LiF(100) (Fm-3m) on a Si(100) (Fd-3m) substrate was studied in r2SCAN+rVV10, where its work of separation equals 0.263 J/m², its d_min (film–substrate) equals 2.85 Å and its interface dipole equals -1.06 eV.
Au(111) (Fm-3m) on a Ba3GeO(010) (Pnma) substrate was studied in r2SCAN+rVV10 (remark: this method failed a lab check: work of separation), where its work of separation equals 1.20 J/m².
Cmc21 BaMgF4(010) on I-42d CuGaSe2(110) was studied in r2SCAN+rVV10, where its work of separation equals 0.517 J/m², its d_min (film–substrate) equals 2.03 Å and its interface dipole equals -0.328 eV.
BiF3(010) (Pnma) on a GaN(100) (F-43m) substrate was studied in r2SCAN+rVV10, where its work of separation equals 2.85 J/m², its d_min (film–substrate) equals 1.89 Å and its interface dipole equals -1.45 eV.
Within r2SCAN+rVV10, NaYS2(10-14) (R-3m) on a La2O3(110) (Ia-3) substrate is found to have a work of separation of 1.10 J/m², a d_min (film–substrate) of 2.17 Å and an interface dipole of 1.94 eV.
I4/mmm Sr2ZnN2(001) on F-43m ScNiSb(100) was studied in r2SCAN+rVV10, where its work of separation equals 1.34 J/m², its d_min (film–substrate) equals 1.79 Å and its interface dipole equals -2.11 eV.
Within r2SCAN+rVV10, RbTmO2(10-14) (R-3m) on a LaAlO3(110) (Pm-3m) substrate is found to have a work of separation of 0.939 J/m², a d_min (film–substrate) of 2.23 Å and an interface dipole of -2.18 eV.
Within r2SCAN+rVV10, Pb(111) (Fm-3m) on a W(110) (Im-3m) substrate, fit 2 is found to have a work of separation of 2.34 J/m², a d_min (film–substrate) of 2.87 Å and a work function difference (Pb minus W) of -1.23 eV.
Within r2SCAN+rVV10, Pt(100) (Fm-3m) on a Hf2Ge(112) (I4/mcm) substrate, fit 3 is found to have a work of separation of 5.64 J/m², a d_min (film–substrate) of 2.48 Å and a work function difference (Pt minus Hf2Ge) of 2.66 eV.
NbTe2(20-1) (C2/m) on a Cu(110) (Fm-3m) substrate, fit 2 was studied in r2SCAN+rVV10, where its work of separation equals 1.29 J/m², its d_min (film–substrate) equals 2.48 Å and its work function difference (NbTe2 minus Cu) equals 0.412 eV.
GaSe(0001) (P-6m2) on a Bi2Se3(0001) (R-3m) substrate was studied in r2SCAN+rVV10, where its work of separation equals 0.226 J/m², its d_min (film–substrate) equals 3.49 Å and its interface dipole equals -0.0941 eV.
Within r2SCAN+rVV10, P4/mmm CoPt(100) on F-43m CdTe(110) (remark: this method failed a lab check: work of separation) is found to have a work of separation of 1.88 J/m².
Within r2SCAN+rVV10, Ba3W2O9(01-12) (R-3c) on a Mg3Nb6O11(11-20) (P-3m1) substrate is found to have a work of separation of 1.95 J/m², a d_min (film–substrate) of 2.02 Å and an interface dipole of -0.554 eV.
GaP(110) (F-43m) on a Cu3NbS4(110) (P-43m) substrate was studied in r2SCAN+rVV10, where its work of separation equals 0.759 J/m², its d_min (film–substrate) equals 2.21 Å and its interface dipole equals -1.28 eV.
Within r2SCAN+rVV10, TeO2(101) (P41212) on a SnNb2O6(001) (C2/c) substrate is found to have a work of separation of 0.676 J/m², a d_min (film–substrate) of 1.97 Å and an interface dipole of -1.06 eV.
YGa2(0001) (P6/mmm) on a Rh(111) (Fm-3m) substrate was studied in r2SCAN+rVV10, where its work of separation equals 4.09 J/m², its d_min (film–substrate) equals 2.54 Å and its work function difference (YGa2 minus Rh) equals -1.40 eV.
SbI3(0001) (R-3) on a MoTe2(0001) (P63/mmc) substrate was studied in r2SCAN+rVV10, where its work of separation equals 0.255 J/m², its d_min (film–substrate) equals 3.85 Å and its interface dipole equals 0.0416 eV.
Within r2SCAN+rVV10, Mg(0001) (P63/mmc) on a Nb3B2(100) (P4/mbm) substrate is found to have a work of separation of 2.37 J/m², a d_min (film–substrate) of 2.37 Å and a work function difference (Mg minus Nb3B2) of -0.142 eV.
Sr2Ge(001) (Pnma) on a DyCl3(010) (Cmcm) substrate was studied in r2SCAN+rVV10, where its work of separation equals 0.461 J/m², its d_min (film–substrate) equals 2.95 Å and its interface dipole equals -1.34 eV.
Within r2SCAN+rVV10, P212121 Ag2SiO3(001) on I4/mmm Ca4P2O(001) is found to have a work of separation of 1.94 J/m², a d_min (film–substrate) of 2.15 Å and an interface dipole of 0.900 eV.
P-3m1 AgScSe2(10-10) on P63mc ZnO(0001)A was studied in r2SCAN+rVV10, where its work of separation equals 1.72 J/m², its d_min (film–substrate) equals 1.88 Å and its interface dipole equals 0.503 eV.
ZrSe3(101) (P21/m) on a Cu2CdSiTe4(103) (I-42m) substrate was studied in r2SCAN+rVV10, where its work of separation equals 0.330 J/m², its d_min (film–substrate) equals 2.30 Å and its interface dipole equals 0.0372 eV.
Within r2SCAN+rVV10, Cu2SiSe3(010) (Cc) on an Y3TaO7(100) (C2221) substrate is found to have a work of separation of 0.977 J/m², a d_min (film–substrate) of 1.64 Å and an interface dipole of 2.27 eV.
Ru7B3(0001) (P63mc) on a Cu2HgSiS4(010) (Pmn21) substrate was studied in r2SCAN+rVV10 (remark: this method failed a lab check: work of separation), where its work of separation equals 2.17 J/m².